1. BONH2 (P21/c): the static χ⁽²⁾, static, by perturbation theory largest static d for like polarisations 0.00 pm/V, powder-averaged static d 0.00 pm/V
2. HfP₂S₆ (R3): r2SCAN, static, by perturbation theory largest static d for like polarisations 7.44 pm/V, powder-averaged static d 5.14 pm/V
3. PbP₂S₆ (Fdd2): r2SCAN, static, by perturbation theory largest static d for like polarisations 38.10 pm/V, powder-averaged static d 24.03 pm/V
4. YBe2(BO3)2(OH) (C2): r2SCAN, static, by perturbation theory largest static d for like polarisations 2.27 pm/V, powder-averaged static d 1.45 pm/V
5. TlNbI₃Br₂Cl (Cc): r2SCAN, static, by perturbation theory largest static d for like polarisations 142.93 pm/V, powder-averaged static d 69.36 pm/V
6. Cs₂LiVO₄ (I4̄): r2SCAN, static, by perturbation theory largest static d for like polarisations 5.02 pm/V, powder-averaged static d 3.67 pm/V
7. niobium oxide diiodide (C2): r2SCAN, static, by perturbation theory largest static d for like polarisations 37.92 pm/V, powder-averaged static d 16.71 pm/V
8. Cs₄Ti₃SiB₄O₁₆ (I4̄2m): r2SCAN, static, by perturbation theory largest static d for like polarisations 4.95 pm/V, powder-averaged static d 3.62 pm/V
9. LaBe₂B₃O₈ (Cc): r2SCAN, static, by perturbation theory largest static d for like polarisations 1.87 pm/V, powder-averaged static d 1.17 pm/V
10. YBe₂(BO₃)₂(OH)·H₂O (P1): r2SCAN, static, by perturbation theory largest static d for like polarisations 2.59 pm/V, powder-averaged static d 1.37 pm/V
11. Sb(BO3)(TeO3) (P21): r2SCAN, static, by perturbation theory largest static d for like polarisations 8.81 pm/V, powder-averaged static d 5.71 pm/V
12. Si₄B₃O₁₁N (P6̄): r2SCAN, static, by perturbation theory largest static d for like polarisations 1.52 pm/V, powder-averaged static d 1.05 pm/V